crystal & space group & functional & compression modulus [GPa] \\
\hline
K4SiCN4 & C2/m & DFT (PBEsol) & 29 \\